First-principles data

monoclinic Cs₂LaBiSe₄ in P2/m was studied in SG4, where its mean high-frequency relative permittivity equals 6.841 and its orientationally averaged refractive index in the long-wavelength limit equals 2.615.